Computed values

With r2SCAN, we obtain for the (0001) surface of BaPd3Sn2 in P6mm (ending in 2 Sn over Ba and, on the other side, ending in 3 Pd over Ba) a surface energy γ̄ (mean of top and bottom surfaces) of 0.85 J m⁻² and a directionally averaged mean tensile surface stress f of 0.2 N/m.
With r2SCAN, we obtain for the (21-30) surface of Zr6FeTe2 in P-62m (ending in Zr over Zr, Zr, Te, Fe, Zr, half a plane of Zr and Zr and, on the other side, ending in half a plane of Zr over Zr, Te, 2 Zr and Fe) a surface energy γ̄ (mean of top and bottom surfaces) of 1.33 J m⁻² and a directionally averaged mean tensile surface stress f of 0.4 N/m.
Calculations on tetragonal PrCuAl₃(001) surface in I4mm, no. 107 (outermost layer Pr, subsurface Al and, on the other side, outermost layer Cu, subsurface 2 Al) with r2SCAN yield a surface energy γ̄ (mean of top and bottom surfaces) of 1.53 J m⁻² and a directionally averaged mean tensile surface stress f of 0.4 N/m.
Calculations on tetragonal ThRhSi₃(101) surface in I4mm, no. 107 (outermost layer half a layer of Th, subsurface Si) with r2SCAN yield a surface energy γ̄ (mean of top and bottom surfaces) of 1.58 J m⁻² and a directionally averaged mean tensile surface stress f of 1.4 N/m.
With r2SCAN, we obtain for orthorhombic Ga₈Ge(001) surface in Fmmm, no. 69 (outermost layer 3 Ga, subsurface 3 Ga and, on the other side, outermost layer Ga₂Ge, subsurface 3 Ga) a surface energy γ̄ (mean of top and bottom surfaces) of 0.51 J m⁻² and a directionally averaged mean tensile surface stress f of 1.1 N/m.
Calculations on tetragonal Cu₂GaAlSe₄(103) surface in I-42m, no. 121 (outermost layer half a layer of Cu, subsurface Se and Ga and, on the other side, outermost layer half a layer of Cu, subsurface Se and Al) with r2SCAN yield a surface energy γ̄ (mean of top and bottom surfaces) of 0.48 J m⁻² and a directionally averaged mean tensile surface stress f of 0.3 N/m.
Calculations on the (10-11) surface of Y4Rh9Ge5 in R-3m (ending in Y over Rh, Y and Rh and, on the other side, ending in Rh over Y) with r2SCAN yield a surface energy γ̄ (mean of top and bottom surfaces) of 1.82 J m⁻² and a directionally averaged mean tensile surface stress f of 1.1 N/m.
With r2SCAN, we obtain for tetragonal Sr₂Au₄Ge₃Si(001) surface in P-4m2, no. 115 (outermost layer Sr, subsurface Au and, on the other side, outermost layer Ge, subsurface 2 Au) a surface energy γ̄ (mean of top and bottom surfaces) of 1.10 J m⁻² and a directionally averaged mean tensile surface stress f of -0.3 N/m.
Calculations on the (10-11) surface of Cu2Cr3GeS8 in R-3m (ending in Cr over Cu and, on the other side, ending in Cu over 4 S) with r2SCAN yield a surface energy γ̄ (mean of top and bottom surfaces) of 0.96 J m⁻² and a directionally averaged mean tensile surface stress f of -0.3 N/m.
Calculations on orthorhombic Ca₃Ag₄Ge₄(001) surface in Immm, no. 71 (outermost layer half a layer of Ca, subsurface 2 Ag and, on the other side, outermost layer half a layer of Ca, subsurface CaGe₂) with r2SCAN yield a surface energy γ̄ (mean of top and bottom surfaces) of 0.92 J m⁻² and a directionally averaged mean tensile surface stress f of 0.5 N/m.
Calculations on the (101) surface of BaMnSb2 in I4/mmm (ending in Sb over Sb and Mn and, on the other side, ending in Sb over Mn) with r2SCAN+rVV10 yield a surface energy γ̄ (mean of top and bottom surfaces) of 0.77 J m⁻² and a directionally averaged mean tensile surface stress f of 0.3 N/m.
With r2SCAN, we obtain for rhombohedral LaNi₃(10-11) surface in R-3m, no. 166 (outermost layer La, subsurface Ni and, on the other side, outermost layer Ni, subsurface La) a surface energy γ̄ (mean of top and bottom surfaces) of 1.45 J m⁻² and a directionally averaged mean tensile surface stress f of 3.1 N/m.
With r2SCAN, we obtain for tetragonal Ti₃Ni₄Sb₄(001) surface in I-42m, no. 121 (outermost layer TiSb₂, subsurface 2 Ni and, on the other side, outermost layer 2 Ni, subsurface Sb) a surface energy γ̄ (mean of top and bottom surfaces) of 1.78 J m⁻² and a directionally averaged mean tensile surface stress f of 1.1 N/m.
With r2SCAN, we obtain for orthorhombic Mo₂NiB₂(011) surface in Immm, no. 71 (outermost layer Ni, subsurface MoB and, on the other side, outermost layer MoB, subsurface MoB) a surface energy γ̄ (mean of top and bottom surfaces) of 3.53 J m⁻² and a directionally averaged mean tensile surface stress f of 3.6 N/m.
Calculations on monoclinic Cu₃Ti₂Ta₂O₁₂(001) surface in C2/m, no. 12 (outermost layer 2 O, subsurface O and, on the other side, outermost layer 2 O, subsurface Cu₂Ti₂O₂) with r2SCAN yield a surface energy γ̄ (mean of top and bottom surfaces) of 1.20 J m⁻², an occupied surface-state energy relative to the VBM of 0.19 eV, a surface LUMO depth below the bulk conduction band minimum of 0.29 eV and a directionally averaged mean tensile surface stress f of 1.8 N/m.
Calculations on tetragonal Ba₂GdNbO₆(110) surface in I4/m, no. 87 (outermost layer O, subsurface 2 Ba and, on the other side, outermost layer O, subsurface GdNbO₂) with r2SCAN yield a surface energy γ̄ (mean of top and bottom surfaces) of 1.02 J m⁻², an occupied surface-state energy relative to the VBM of 0.55 eV and a directionally averaged mean tensile surface stress f of 1.2 N/m.